Simulation summary

r²SCAN run on wurtzite aluminum nitride, calcium–vacancy complex (Ca_Al–V_N), charge +2, atom: Ca with 4 N at 2.21 to 2.86 Å, part of the defect finished: ground-state partial charge on calcium from Bader analysis = 1.41 e
HSE06-D3(BJ) on r²SCAN+rVV10 geometries run on ZrSe2/Ga2Se3 heterobilayer with polar α-In2Se3-type Ga2Se3, (1×1)/(1×1) cell, lattice mismatch taken up by the polar layer, its dipole and fourfold-coordinated side facing ZrSe2 (remark: not checked against measurements) finished: electrostatic potential difference (top vacuum minus bottom vacuum) = 1.285 V
RPBE//r²SCAN+rVV10 run on (0001) LaF3, ligand transfer F* + AlH(CH3)2 → H* + AlF(CH3)2, which hands H to a top La atom (originally bonded to 9 F), surface unit cell of 1.33 nm² (remark: not checked against measurements) finished: binding energy of the reactant on the surface before reaction (negative if bound) = -0.73 eV
r²SCAN+rVV10 run on single adatom of Au at a step of type A (square microfacet) on Zr(0001) (remark: this method missed its lab check on barriers; the slab's magnetism may be an artefact) finished: terrace hopping barrier, upper terrace = 0.167 eV, hop barrier for an adatom attached at the step's foot, moving along the step = 0.416 eV, E_hop for descent over the step (from the upper edge) = 0.507 eV, Ehrlich–Schwöbel barrier via hopping (saddle-point energy at the step minus that on the terrace) = 0.508 eV, step-down diffusion barrier via atomic exchange, relative to the upper-edge site = 0.384 eV, EES (exchange), descent saddle relative to terrace saddle = 0.385 eV
rev-vdW-DF2 run on a bilayer of GaSe-type Ga2SeTe (Se-Ga-Ga-Te from the bottom) on ZrSe2 sliding from AbC AccA to AbC BaaB stacking, sites lettered from the bottom, anions in capitals, strained to a common lattice (remark: not checked against measurements) finished: in-plane lattice constant = 3.856 Å
transition-state theory with Eckart tunneling on PW6B95-D3(BJ)//ωB97X-D3(BJ) run on the gas-phase abstraction Pt(CH3)2(cod) + O → Pt(cyclo[CH2CH2CHCHCH2CHCHCH])(CH3)2 + OH, cod: 1,5-cyclooctadiene (remark: not checked against measurements; overstated, as the saddle lies below the reactants) finished: log10 k at 100 °C (high-pressure limit, k in cm³ molecule⁻¹ s⁻¹) = -9.3, log10 k at 200 °C (high-pressure limit, k in cm³ molecule⁻¹ s⁻¹) = -9.2, log10 k at 300 °C (high-pressure limit, k in cm³ molecule⁻¹ s⁻¹) = -9.3, log10 k at 400 °C (high-pressure limit, k in cm³ molecule⁻¹ s⁻¹) = -9.5
rev-vdW-DF2 run on surface step SiH4* + I* → SiH3* + HI* on the Si-terminated Mo3Si(110) surface carrying 5.9 preadsorbed I per nm², 1.35 nm² surface supercell finished: transition-state Si–H bond length for the bond being broken = 2.20 Å, d(H–I) at the transition state for the incipient bond = 1.80 Å, magnitude of the imaginary frequency at the transition state in the rigid-slab approximation = 124 cm-1, Bader charge on the adsorbate in the transition state (net) = -0.08 e, change in forward activation energy on including zero-point energy = -0.08 eV
HSE06 run on 4H-silicon carbide (P63mc), carbon–fluorine complex (C_i–F_i), ground-state configuration in each charge state (remark: not checked against measurements) finished: relaxation volume (charge state -3, electron reservoir at the VBM) = 20.3 Å^3, V_rel (q = -3, EF = CBM) = 19.2 Å^3, rate of change of the formation energy with equibiaxial tensile strain in (001), charge -3, Fermi level at the top of the valence band = -484 meV/%, strain sensitivity of the defect formation energy under [100] uniaxial tensile stress, signed minimum over orientations (q = -3, Fermi level at VBM) = -276 meV/%, strain coefficient of the formation energy (tension positive) for uniaxial loading along [100] with free lateral relaxation, most positive over orientations, charge -3, Fermi level at EV = -22 meV/%
HISS run on O-vacancy defect near the interface between SiO2 and GaN(1-100), within a-SiO2, 2.3 Å beyond interface 1, first shell of 2 Si (remark: one site in one model; shallow levels aren't counted) finished: preferred charge state in the p-type limit (Fermi level at the GaN VBM) = 2 e, stable charge q at the GaN conduction-band edge Fermi level position = 0.00 e
GGA-PBEsol run on m-hafnium oxide, nitrogen dopant on an oxygen site, threefold O site, charge +4, 1 unpaired electron(s), N relaxed off-site into an interstitial-plus-vacancy-like configuration finished: on-site spring constant k_min of nitrogen in the most compliant direction = 7.0 eV/Å², on-site force constant of N along the intermediate principal axis = 29.5 eV/Å², maximum principal value of the onsite force-constant tensor Φii of the nitrogen atom = 36.2 eV/Å²
r²SCAN run on Ga-Zn-O in the amorphous phase (Ga:Zn at. ratio 2:1), Ga atom (with a share of the trapped electrons; neighbours O at 1.91, 1.93 and 1.94 Å; nearest metal Zn at 2.37 Å; 4.08 Å from the defect) at an O vacancy holding one H (charge -1; as H on metal; the missing O was bonded to 2 Ga and 2 Zn; nearest metals Ga at 1.6 Å, Ga at 2.1 Å, Zn at 2.4 Å, Zn at 3.3 Å and Zn at 3.4 Å) (remark: not checked against measurements; a learned potential made the glass; metals trap two of the electrons; includes a lasting rearrangement of the glass; without the cell's charged background, about 0.2 eV higher per unit of positive charge; with the core hole its sign may differ) finished: Ga 1s XPS binding energy shift (initial-state approximation) referenced to the mean of all Ga sites in the defect-free film = -0.53 eV, initial-state Ga 1s core-level binding energy shift relative to the same atom in the defect-free structure = -0.83 eV
LC-ωPBE-D3(BJ)/SMD//B3LYP-D4 run on Si–Si bond scission in SiH(SiH3)(OH)-SiH3 (Si cluster model) by aqueous F⁻ in the presence of NH4⁺, with 3 extra water molecules treated explicitly, 1 mol L⁻¹ preassembled etchant, via an associative pathway (remark: this method missed its lab check; the change with temperature is unreliable) finished: log10 of the per-bond transition state theory rate in s⁻¹ at 80 °C with 1 M preformed etchant complex = -0.3